DFT-r2SCAN run on a-InZnO (In:Zn = 2:1), In atom (bonded to 5 O; to 6 O without the defect; 3.64 Å from the defect) at an O vacancy (charge 0; the missing O was bonded to 1 In and 2 Zn; nearest metals Zn at 1.7 Å, In at 1.8 Å, Zn at 2.4 Å, In at 3.5 Å and In at 3.5 Å) (remark: not checked against measurements; a learned potential made the glass; includes a lasting rearrangement of the glass; with the core hole its sign may differ) finished: In 1s XPS binding energy shift (initial-state approximation) referenced to the mean of all In sites in the defect-free film = 0.46 eV, initial-state In 1s core-level shift (CLS) from the same atom's binding energy in the pristine structure = 0.12 eV
DFT-r2SCAN run on amorphous In-Ga-Zn oxide (In:Ga:Zn = 4:1:1), In atom (bonded to 5 O; 3.96 Å from the defect) at an O vacancy (charge +2; the missing O was bonded to 2 In and 1 Zn; nearest metals Zn at 1.9 Å, In at 1.9 Å, In at 2.3 Å, In at 3.1 Å and In at 3.2 Å) (remark: not checked against measurements; a learned potential made the glass; without the cell's charged background, about 0.2 eV higher per unit of positive charge; with the core hole its sign may differ) finished: In 1s XPS binding energy shift (initial-state approximation) referenced to the mean of all In sites in the defect-free film = 0.14 eV, initial-state In 1s core-level shift (CLS) from the same atom's binding energy in the pristine structure = -0.02 eV
DFT-r2SCAN run on amorphous In-Zn oxide (In:Zn = 5:1), In atom (bonded to 6 O; 3.24 Å from the defect) at interstitial H (charge -1; as H on metal; nearest metals In at 1.9 Å, In at 1.9 Å, In at 3.2 Å, In at 3.2 Å and In at 3.5 Å) (remark: not checked against measurements; a learned potential made the glass; usually not the lowest form at this charge; includes a lasting rearrangement of the glass; without the cell's charged background, about 0.2 eV higher per unit of positive charge; with the core hole its sign may differ) finished: In 1s XPS binding energy shift (initial-state approximation) referenced to the mean of all In sites in the defect-free film = 0.22 eV, initial-state In 1s core-level shift (CLS) from the same atom's binding energy in the pristine structure = 0.01 eV
DFT-r2SCAN run on a-InGaZnO (In:Ga:Zn = 10:1:1), In atom (bonded to 5 O; 3.50 Å from the defect) at an O vacancy with one H 2.5 Å away (charge -1; as H on metal; the missing O was bonded to 2 In and 1 Ga; the metals nearest to the vacant site are In at 1.4 Å, Ga at 1.6 Å, In at 2.2 Å, In at 3.2 Å and In at 3.5 Å) (remark: not checked against measurements; a learned potential made the glass; metals trap two of the electrons, and in HSE06 such forms are almost never as stable as charge +1; without the cell's charged background, about 0.2 eV higher per unit of positive charge; with the core hole its sign may differ) finished: In 1s XPS binding energy shift (initial-state approximation) referenced to the mean of all In sites in the defect-free film = 0.09 eV, initial-state In 1s core-level shift (CLS) from the same atom's binding energy in the pristine structure = 0.03 eV
DFT-r2SCAN run on a-InGaO (In:Ga = 2:1), In atom (bonded to 5 O and 1 H; to 6 O without the defect; 2.07 Å from the defect) at an O vacancy holding one H (charge -1; as H on metal; the missing O was bonded to 3 In and 1 Ga; nearest metals In at 1.9 Å, Ga at 2.1 Å, In at 2.1 Å, In at 2.6 Å and In at 3.3 Å) (remark: not checked against measurements; a learned potential made the glass; the structure isn't a minimum in HSE06; it may ionize in a larger cell; metals trap two of the electrons, and in HSE06 such forms are almost never as stable as charge +1; without the cell's charged background, about 0.2 eV higher per unit of positive charge; with the core hole its sign may differ) finished: In 1s XPS binding energy shift (initial-state approximation) referenced to the mean of all In sites in the defect-free film = 0.12 eV, initial-state In 1s core-level shift (CLS) from the same atom's binding energy in the pristine structure = -0.10 eV
DFT-r2SCAN run on a-InGaZnO (In:Ga:Zn = 3:2:1), In atom (with a share of the trapped electrons; neighbours O at 2.15, 2.25, 2.27, 2.42 and 2.46 Å; nearest metal Ga at 2.98 Å; 1.86 Å from the defect) at an O vacancy (charge 0; the missing O was bonded to 2 In and 1 Ga; nearest metals In at 1.7 Å, In at 1.9 Å, Ga at 2.6 Å, Ga at 3.1 Å and Ga at 3.4 Å) (remark: not checked against measurements; a learned potential made the glass; with the core hole its sign may differ) finished: In 1s XPS binding energy shift (initial-state approximation) referenced to the mean of all In sites in the defect-free film = 0.30 eV, initial-state In 1s core-level shift (CLS) from the same atom's binding energy in the pristine structure = 0.21 eV